First-principles data

We ran PBEsol+D3(BJ) on AgBGe4N4 (P-43m) and found that its formation energy from the elements is 1.57 eV per atom.